Computed values

Within r2SCAN, YScNb₂Ge₂ (P4mm, no. 99) is found to have an E_f of -0.7 eV atom⁻¹. Na2Ga2OSe3 (C2) was studied in MACE-MPA-0+D3(BJ) (machine-learned potential), where its E_f equals -1.1 eV atom⁻¹. Within HSE06, ScIr2CuB2 (Cmmm) is found to have an E_f of -0.5 eV atom⁻¹. Au₂B (P6₃/mmc, no. 194) was studied in AM05, where its E_f equals 0.5 eV atom⁻¹. Within LDA, BaPd₂Ge (R3̄m, no. 166) is found to have an E_f of -0.6 eV atom⁻¹. AgPdSn (R-3m) was studied in BEEF-vdW (remark: doubtful: it includes the strain energy of another functional's geometry), where its E_f equals -0.2 eV atom⁻¹. Within TM, LuY₂Cu (P4/mmm, no. 123) is found to have an E_f of 0.0 eV atom⁻¹. Zr₂VMoGa₂ (P4̄m2, no. 115) was studied in r2SCAN, where its E_f equals -0.5 eV atom⁻¹. Within r2SCAN, Cd6S2Te3Se (P1) is found to have an E_f of -0.7 eV atom⁻¹. Within PET-MAD-S 1.6 (machine-learned potential), NaCdAs (P6̄m2, no. 187) is found to have an E_f of -0.4 eV atom⁻¹. W3Si4 (I4/mmm) was studied in PBEsol, where its E_f equals -0.4 eV atom⁻¹. LaScC (Pmmn, no. 59) was studied in PBEsol, where its E_f equals -0.3 eV atom⁻¹. Al5P2As2Sb (R3m) was studied in r2SCAN, where its E_f equals -0.6 eV atom⁻¹. Nb₂PtAl₃ (P3m1, no. 156) was studied in r²SCAN-L, where its E_f equals -0.3 eV atom⁻¹. Within PBEsol, Ti5SiMo2Ru4 (I4/mmm) is found to have an E_f of -0.6 eV atom⁻¹. ZrV₂Nb₃ (Imm2, no. 44) was studied in r2SCAN, where its E_f equals 0.1 eV atom⁻¹. TiCu₂Zn (Fm3̄m, no. 225) was studied in HSE06 (remark: doubtful: it includes the strain energy of another functional's geometry), where its E_f equals -0.1 eV atom⁻¹. CuSn₂ (Fm3̄m, no. 225) was studied in HSE06, where its E_f equals 0.1 eV atom⁻¹. Ru₄GeSi (P4/mmm, no. 123) was studied in HSE06, where its E_f equals 0.1 eV atom⁻¹. LiAgPb₂Br₆ (R3, no. 146) was studied in r2SCAN, where its E_f equals -1.2 eV atom⁻¹. Within PBEsol, Sr₃Ti₂PbO₉ (P3̄m1, no. 164) is found to have an E_f of -2.7 eV atom⁻¹. Ba2LaBiO6 (R-3) was studied in MACE-MPA-0 (machine-learned potential), where its E_f equals -2.5 eV atom⁻¹. L12 AuTi₃ was studied in MACE-MPA-0 (machine-learned potential), where its E_f equals -0.2 eV atom⁻¹. Within r²SCAN+D4, BaSrGa4O8 (F-43m) is found to have an E_f of -2.2 eV atom⁻¹. Within r²SCAN+D3(BJ)-ATM, CuAu (P6/mmm, no. 191) is found to have an E_f of 0.1 eV atom⁻¹. In the lab, CuAu (CuAu I, P4/mmm) shows a formation enthalpy of -17.9 kJ/mol (298 K). Ga₄NP₂As (P4̄m2, no. 115) was studied in r2SCAN, where its E_f equals -0.4 eV atom⁻¹. Within r2SCAN, ZnPbF₆ (R3̄, no. 148) is found to have an E_f of -2.3 eV atom⁻¹. CuGaSn₂O₆ (R3, no. 146) was studied in MACE-MPA-0 (machine-learned potential), where its E_f equals -1.5 eV atom⁻¹. MgLu₂N (P6₃/mmc, no. 194) was studied in PET-OMat-S (machine-learned potential), where its E_f equals -0.9 eV atom⁻¹. Zn₂Sn₂Bi₃As (C2, no. 5) was studied in WC (remark: doubtful: it includes the strain energy of another functional's geometry), where its E_f equals 0.1 eV atom⁻¹. SrZn₂GaSi (I4mm, no. 107) was studied in r2SCAN, where its E_f equals -0.4 eV atom⁻¹. Within rVV10, Zr₃Se₃S₂Te (P1, no. 1) is found to have an E_f of -1.4 eV atom⁻¹.